{"compound": "two-atom system of uncharged Cl and Rh in free space", "system": "lowest electronic state found, the interaction energy over the bare nuclei's repulsion", "method": "scalar-relativistic r2SCAN", "remark": "not checked against measurements", "Coulomb screening function at an internuclear distance of 0.6 Å": 0.0432, "Coulomb screening function at an internuclear distance of 0.7 Å": 0.0305, "Coulomb screening function at an internuclear distance of 0.8 Å": 0.0210, "Coulomb screening function at an internuclear distance of 0.9 Å": 0.0141, "Coulomb screening function at an internuclear distance of 1 Å": 0.00943, "Coulomb screening function at an internuclear distance of 1.1 Å": 0.00635}
{"compound": "two-atom system of uncharged Mg and Br in free space", "system": "lowest electronic state found, the interaction energy over the bare nuclei's repulsion", "method": "scalar-relativistic r2SCAN", "remark": "not checked against measurements", "Coulomb screening function at an internuclear distance of 0.5 Å": 0.0718, "Coulomb screening function at an internuclear distance of 0.7 Å": 0.0342, "Coulomb screening function at an internuclear distance of 0.8 Å": 0.0237, "Coulomb screening function at an internuclear distance of 0.9 Å": 0.0169, "Coulomb screening function at an internuclear distance of 1 Å": 0.0125, "Coulomb screening function at an internuclear distance of 1.1 Å": 0.00943}
{"compound": "two-atom system of uncharged Na and Cl in free space", "system": "lowest electronic state found, the interaction energy over the bare nuclei's repulsion", "method": "scalar-relativistic r2SCAN", "remark": "not checked against measurements", "Coulomb screening function at an internuclear distance of 0.4 Å": 0.135, "Coulomb screening function at an internuclear distance of 0.45 Å": 0.116, "Coulomb screening function at an internuclear distance of 0.5 Å": 0.0971, "Coulomb screening function at an internuclear distance of 0.6 Å": 0.0651, "Coulomb screening function at an internuclear distance of 0.7 Å": 0.0444, "Coulomb screening function at an internuclear distance of 0.8 Å": 0.0313}
{"compound": "two-atom system of uncharged Cl and Ge in free space", "system": "lowest electronic state found, the interaction energy over the bare nuclei's repulsion", "method": "scalar-relativistic r2SCAN", "remark": "not checked against measurements", "Coulomb screening function at an internuclear distance of 1.8 Å": -0.000564, "Coulomb screening function at an internuclear distance of 2 Å": -0.00100}
{"compound": "an isolated pair of neutral Be and Xe atoms", "system": "lowest electronic state found, the interaction energy over the bare nuclei's repulsion", "method": "scalar-relativistic r2SCAN", "remark": "not checked against measurements", "Coulomb screening function at an internuclear distance of 0.9 Å": 0.0247, "Coulomb screening function at an internuclear distance of 1 Å": 0.0193, "Coulomb screening function at an internuclear distance of 1.1 Å": 0.0151, "Coulomb screening function at an internuclear distance of 1.2 Å": 0.0117, "Coulomb screening function at an internuclear distance of 1.3 Å": 0.00901, "Coulomb screening function at an internuclear distance of 1.4 Å": 0.00689}
{"compound": "two-atom system of uncharged P and Cd in free space", "system": "lowest electronic state found, the interaction energy over the bare nuclei's repulsion", "method": "scalar-relativistic r2SCAN", "remark": "not checked against measurements", "Coulomb screening function at an internuclear distance of 1.2 Å": 0.00529, "Coulomb screening function at an internuclear distance of 1.3 Å": 0.00379, "Coulomb screening function at an internuclear distance of 1.4 Å": 0.00271, "Coulomb screening function at an internuclear distance of 1.5 Å": 0.00192, "Coulomb screening function at an internuclear distance of 1.6 Å": 0.00133, "Coulomb screening function at an internuclear distance of 1.8 Å": 0.000570}
{"compound": "two-atom system of uncharged B and Si in free space", "system": "lowest electronic state found, the interaction energy over the bare nuclei's repulsion", "method": "scalar-relativistic r2SCAN", "remark": "not checked against measurements", "Coulomb screening function at an internuclear distance of 0.07 Å": 0.634, "Coulomb screening function at an internuclear distance of 0.1 Å": 0.539, "Coulomb screening function at an internuclear distance of 0.125 Å": 0.474, "Coulomb screening function at an internuclear distance of 0.15 Å": 0.420, "Coulomb screening function at an internuclear distance of 0.2 Å": 0.341, "Coulomb screening function at an internuclear distance of 0.25 Å": 0.284}
{"compound": "an isolated pair of neutral Ag and Te atoms", "system": "lowest electronic state found, the interaction energy over the bare nuclei's repulsion", "method": "scalar-relativistic r2SCAN", "remark": "not checked against measurements", "Coulomb screening function at an internuclear distance of 1.4 Å": 0.00182, "Coulomb screening function at an internuclear distance of 1.5 Å": 0.00123, "Coulomb screening function at an internuclear distance of 1.6 Å": 0.000817, "Coulomb screening function at an internuclear distance of 1.8 Å": 0.000308, "Coulomb screening function at an internuclear distance of 2 Å": 4.91e-05, "Coulomb screening function at an internuclear distance of 2.2 Å": -7.95e-05}
{"compound": "two-atom system of uncharged Be and Au in free space", "system": "lowest electronic state found, the interaction energy over the bare nuclei's repulsion", "method": "scalar-relativistic r2SCAN", "remark": "not checked against measurements", "Coulomb screening function at an internuclear distance of 0.15 Å": 0.301, "Coulomb screening function at an internuclear distance of 0.2 Å": 0.222, "Coulomb screening function at an internuclear distance of 0.25 Å": 0.171, "Coulomb screening function at an internuclear distance of 0.3 Å": 0.135, "Coulomb screening function at an internuclear distance of 0.35 Å": 0.108, "Coulomb screening function at an internuclear distance of 0.4 Å": 0.0860}
{"compound": "two-atom system of uncharged Pd and Hg in free space", "system": "lowest electronic state found, the interaction energy over the bare nuclei's repulsion", "method": "scalar-relativistic r2SCAN", "remark": "not checked against measurements", "Coulomb screening function at an internuclear distance of 0.4 Å": 0.0619, "Coulomb screening function at an internuclear distance of 0.45 Å": 0.0485, "Coulomb screening function at an internuclear distance of 0.5 Å": 0.0387, "Coulomb screening function at an internuclear distance of 0.6 Å": 0.0257, "Coulomb screening function at an internuclear distance of 0.7 Å": 0.0172, "Coulomb screening function at an internuclear distance of 0.8 Å": 0.0116}
{"compound": "two-atom system of uncharged K and Pb in free space", "system": "lowest electronic state found, the interaction energy over the bare nuclei's repulsion", "method": "scalar-relativistic r2SCAN", "remark": "not checked against measurements", "Coulomb screening function at an internuclear distance of 0.7 Å": 0.0230, "Coulomb screening function at an internuclear distance of 0.8 Å": 0.0161, "Coulomb screening function at an internuclear distance of 0.9 Å": 0.0115}
{"compound": "two-atom system of uncharged Ti and Rh in free space", "system": "lowest electronic state found, the interaction energy over the bare nuclei's repulsion", "method": "scalar-relativistic r2SCAN", "remark": "not checked against measurements; r2SCAN's free Ti atom has a configuration that isn't the lowest in CCSD(T)", "Coulomb screening function at an internuclear distance of 1.5 Å": 0.000206, "Coulomb screening function at an internuclear distance of 1.6 Å": -0.000160, "Coulomb screening function at an internuclear distance of 1.8 Å": -0.000525}
{"compound": "two-atom system of uncharged Cu and Se in free space", "system": "lowest electronic state found, the interaction energy over the bare nuclei's repulsion", "method": "scalar-relativistic r2SCAN", "remark": "not checked against measurements", "Coulomb screening function at an internuclear distance of 0.6 Å": 0.0365, "Coulomb screening function at an internuclear distance of 0.7 Å": 0.0248, "Coulomb screening function at an internuclear distance of 0.8 Å": 0.0164, "Coulomb screening function at an internuclear distance of 0.9 Å": 0.0105, "Coulomb screening function at an internuclear distance of 1 Å": 0.00688, "Coulomb screening function at an internuclear distance of 1.1 Å": 0.00458}
{"compound": "two-atom system of uncharged Kr and Cs in free space", "system": "lowest electronic state found, the interaction energy over the bare nuclei's repulsion", "method": "scalar-relativistic r2SCAN", "remark": "not checked against measurements", "Coulomb screening function at an internuclear distance of 0.7 Å": 0.0243, "Coulomb screening function at an internuclear distance of 0.8 Å": 0.0170, "Coulomb screening function at an internuclear distance of 0.9 Å": 0.0123, "Coulomb screening function at an internuclear distance of 1 Å": 0.00921, "Coulomb screening function at an internuclear distance of 1.1 Å": 0.00707, "Coulomb screening function at an internuclear distance of 1.2 Å": 0.00547}
{"compound": "an isolated pair of neutral Mg and Sr atoms", "system": "lowest electronic state found, the interaction energy over the bare nuclei's repulsion", "method": "scalar-relativistic r2SCAN", "remark": "not checked against measurements", "Coulomb screening function at an internuclear distance of 0.2 Å": 0.264, "Coulomb screening function at an internuclear distance of 0.25 Å": 0.206, "Coulomb screening function at an internuclear distance of 0.3 Å": 0.161, "Coulomb screening function at an internuclear distance of 0.35 Å": 0.128, "Coulomb screening function at an internuclear distance of 0.4 Å": 0.105, "Coulomb screening function at an internuclear distance of 0.45 Å": 0.0870}
{"compound": "two-atom system of uncharged Cd and Sn in free space", "system": "lowest electronic state found, the interaction energy over the bare nuclei's repulsion", "method": "scalar-relativistic r2SCAN", "remark": "not checked against measurements", "Coulomb screening function at an internuclear distance of 0.8 Å": 0.0155, "Coulomb screening function at an internuclear distance of 0.9 Å": 0.0110, "Coulomb screening function at an internuclear distance of 1 Å": 0.00798, "Coulomb screening function at an internuclear distance of 1.1 Å": 0.00576, "Coulomb screening function at an internuclear distance of 1.2 Å": 0.00406, "Coulomb screening function at an internuclear distance of 1.3 Å": 0.00283}
{"compound": "two-atom system of uncharged Mg and Bi in free space", "system": "lowest electronic state found, the interaction energy over the bare nuclei's repulsion", "method": "scalar-relativistic r2SCAN", "remark": "not checked against measurements; lacks spin-orbit coupling, which matters here", "Coulomb screening function at an internuclear distance of 1.6 Å": 0.00148, "Coulomb screening function at an internuclear distance of 1.8 Å": 0.000782, "Coulomb screening function at an internuclear distance of 2 Å": 0.000362, "Coulomb screening function at an internuclear distance of 2.2 Å": 0.000121, "Coulomb screening function at an internuclear distance of 2.4 Å": -6.18e-07, "Coulomb screening function at an internuclear distance of 2.6 Å": -7.52e-05}
{"compound": "two-atom system of uncharged P and Cl in free space", "system": "lowest electronic state found, the interaction energy over the bare nuclei's repulsion", "method": "scalar-relativistic r2SCAN", "remark": "not checked against measurements", "Coulomb screening function at an internuclear distance of 1 Å": 0.0198, "Coulomb screening function at an internuclear distance of 1.1 Å": 0.0137, "Coulomb screening function at an internuclear distance of 1.2 Å": 0.00888, "Coulomb screening function at an internuclear distance of 1.3 Å": 0.00537, "Coulomb screening function at an internuclear distance of 1.4 Å": 0.00286, "Coulomb screening function at an internuclear distance of 1.5 Å": 0.00110}
{"compound": "two-atom system of uncharged S and Cs in free space", "system": "lowest electronic state found, the interaction energy over the bare nuclei's repulsion", "method": "scalar-relativistic r2SCAN", "remark": "not checked against measurements", "Coulomb screening function at an internuclear distance of 2 Å": 0.000191, "Coulomb screening function at an internuclear distance of 2.2 Å": -0.000187, "Coulomb screening function at an internuclear distance of 2.4 Å": -0.000420}
{"compound": "two-atom system of uncharged Ni and Zr in free space", "system": "lowest electronic state found, the interaction energy over the bare nuclei's repulsion", "method": "scalar-relativistic r2SCAN", "remark": "not checked against measurements; r2SCAN's free Zr atom has a configuration that isn't the lowest in CCSD(T)", "Coulomb screening function at an internuclear distance of 1.5 Å": 0.000485, "Coulomb screening function at an internuclear distance of 1.6 Å": 0.000166, "Coulomb screening function at an internuclear distance of 1.8 Å": -0.000188, "Coulomb screening function at an internuclear distance of 2 Å": -0.000339}
{"compound": "two-atom system of uncharged H and Fe in free space", "system": "lowest electronic state found, the interaction energy over the bare nuclei's repulsion", "method": "scalar-relativistic r2SCAN", "remark": "not checked against measurements", "Coulomb screening function at an internuclear distance of 0.6 Å": 0.0537, "Coulomb screening function at an internuclear distance of 0.7 Å": 0.0351, "Coulomb screening function at an internuclear distance of 0.8 Å": 0.0222, "Coulomb screening function at an internuclear distance of 0.9 Å": 0.0127, "Coulomb screening function at an internuclear distance of 1 Å": 0.00556, "Coulomb screening function at an internuclear distance of 1.1 Å": 0.000304}
{"compound": "two-atom system of uncharged Mn and Rh in free space", "system": "lowest electronic state found, the interaction energy over the bare nuclei's repulsion", "method": "scalar-relativistic r2SCAN", "remark": "not checked against measurements", "Coulomb screening function at an internuclear distance of 0.6 Å": 0.0369, "Coulomb screening function at an internuclear distance of 0.7 Å": 0.0233, "Coulomb screening function at an internuclear distance of 0.8 Å": 0.0150, "Coulomb screening function at an internuclear distance of 0.9 Å": 0.00989, "Coulomb screening function at an internuclear distance of 1 Å": 0.00657, "Coulomb screening function at an internuclear distance of 1.1 Å": 0.00431}
{"compound": "two-atom system of uncharged B and Ir in free space", "system": "lowest electronic state found, the interaction energy over the bare nuclei's repulsion", "method": "scalar-relativistic r2SCAN", "remark": "not checked against measurements; lacks spin-orbit coupling, which matters here", "Coulomb screening function at an internuclear distance of 0.7 Å": 0.0243, "Coulomb screening function at an internuclear distance of 0.8 Å": 0.0162, "Coulomb screening function at an internuclear distance of 0.9 Å": 0.0105, "Coulomb screening function at an internuclear distance of 1 Å": 0.00641, "Coulomb screening function at an internuclear distance of 1.1 Å": 0.00364, "Coulomb screening function at an internuclear distance of 1.2 Å": 0.00174}
{"compound": "an isolated pair of neutral V and Pb atoms", "system": "lowest electronic state found, the interaction energy over the bare nuclei's repulsion", "method": "scalar-relativistic r2SCAN", "remark": "not checked against measurements; r2SCAN's free V atom has a configuration that isn't the lowest in CCSD(T); lacks spin-orbit coupling, which matters here", "Coulomb screening function at an internuclear distance of 1.6 Å": 0.000951, "Coulomb screening function at an internuclear distance of 1.8 Å": 0.000417, "Coulomb screening function at an internuclear distance of 2 Å": 0.000123, "Coulomb screening function at an internuclear distance of 2.2 Å": -2.35e-05, "Coulomb screening function at an internuclear distance of 2.4 Å": -0.000110}
{"compound": "two-atom system of uncharged H and Bi in free space", "system": "lowest electronic state found, the interaction energy over the bare nuclei's repulsion", "method": "scalar-relativistic r2SCAN", "remark": "not checked against measurements", "Coulomb screening function at an internuclear distance of 0.07 Å": 0.520, "Coulomb screening function at an internuclear distance of 0.1 Å": 0.423, "Coulomb screening function at an internuclear distance of 0.125 Å": 0.360, "Coulomb screening function at an internuclear distance of 0.15 Å": 0.308, "Coulomb screening function at an internuclear distance of 0.2 Å": 0.229, "Coulomb screening function at an internuclear distance of 0.25 Å": 0.178}
{"compound": "two-atom system of uncharged C and Ru in free space", "system": "lowest electronic state found, the interaction energy over the bare nuclei's repulsion", "method": "scalar-relativistic r2SCAN", "remark": "not checked against measurements", "Coulomb screening function at an internuclear distance of 1 Å": 0.00665, "Coulomb screening function at an internuclear distance of 1.1 Å": 0.00311, "Coulomb screening function at an internuclear distance of 1.2 Å": 0.000778, "Coulomb screening function at an internuclear distance of 1.3 Å": -0.000751, "Coulomb screening function at an internuclear distance of 1.4 Å": -0.00172}
{"compound": "two-atom system of uncharged Cu and In in free space", "system": "lowest electronic state found, the interaction energy over the bare nuclei's repulsion", "method": "scalar-relativistic r2SCAN", "remark": "not checked against measurements", "Coulomb screening function at an internuclear distance of 0.7 Å": 0.0222, "Coulomb screening function at an internuclear distance of 0.8 Å": 0.0155, "Coulomb screening function at an internuclear distance of 0.9 Å": 0.0110, "Coulomb screening function at an internuclear distance of 1 Å": 0.00777, "Coulomb screening function at an internuclear distance of 1.1 Å": 0.00538, "Coulomb screening function at an internuclear distance of 1.2 Å": 0.00368}
{"compound": "two-atom system of uncharged Ne and Y in free space", "system": "lowest electronic state found, the interaction energy over the bare nuclei's repulsion", "method": "scalar-relativistic r2SCAN", "remark": "not checked against measurements", "Coulomb screening function at an internuclear distance of 0.5 Å": 0.0728, "Coulomb screening function at an internuclear distance of 0.6 Å": 0.0504, "Coulomb screening function at an internuclear distance of 0.7 Å": 0.0340, "Coulomb screening function at an internuclear distance of 0.8 Å": 0.0233, "Coulomb screening function at an internuclear distance of 0.9 Å": 0.0165, "Coulomb screening function at an internuclear distance of 1 Å": 0.0121}
{"compound": "two-atom system of uncharged Kr and Pd in free space", "system": "lowest electronic state found, the interaction energy over the bare nuclei's repulsion", "method": "scalar-relativistic r2SCAN", "remark": "not checked against measurements", "Coulomb screening function at an internuclear distance of 0.7 Å": 0.0238, "Coulomb screening function at an internuclear distance of 0.8 Å": 0.0168, "Coulomb screening function at an internuclear distance of 0.9 Å": 0.0116, "Coulomb screening function at an internuclear distance of 1 Å": 0.00788, "Coulomb screening function at an internuclear distance of 1.1 Å": 0.00539, "Coulomb screening function at an internuclear distance of 1.2 Å": 0.00372}
{"compound": "an isolated pair of neutral Na and Zr atoms", "system": "lowest electronic state found, the interaction energy over the bare nuclei's repulsion", "method": "scalar-relativistic r2SCAN", "remark": "not checked against measurements; r2SCAN's free Zr atom has a configuration that isn't the lowest in CCSD(T)", "Coulomb screening function at an internuclear distance of 2.4 Å": 6.18e-05, "Coulomb screening function at an internuclear distance of 2.6 Å": -0.000100, "Coulomb screening function at an internuclear distance of 2.8 Å": -0.000212}
{"compound": "two-atom system of uncharged Cl and Sn in free space", "system": "lowest electronic state found, the interaction energy over the bare nuclei's repulsion", "method": "scalar-relativistic r2SCAN", "remark": "not checked against measurements", "Coulomb screening function at an internuclear distance of 0.6 Å": 0.0448, "Coulomb screening function at an internuclear distance of 0.7 Å": 0.0311, "Coulomb screening function at an internuclear distance of 0.8 Å": 0.0215, "Coulomb screening function at an internuclear distance of 0.9 Å": 0.0153, "Coulomb screening function at an internuclear distance of 1 Å": 0.0111, "Coulomb screening function at an internuclear distance of 1.1 Å": 0.00819}
{"compound": "two-atom system of uncharged Ba and La in free space", "system": "lowest electronic state found, the interaction energy over the bare nuclei's repulsion", "method": "scalar-relativistic r2SCAN", "remark": "not checked against measurements", "Coulomb screening function at an internuclear distance of 0.35 Å": 0.0839, "Coulomb screening function at an internuclear distance of 0.4 Å": 0.0660, "Coulomb screening function at an internuclear distance of 0.45 Å": 0.0529, "Coulomb screening function at an internuclear distance of 0.5 Å": 0.0417, "Coulomb screening function at an internuclear distance of 0.6 Å": 0.0273, "Coulomb screening function at an internuclear distance of 0.7 Å": 0.0193}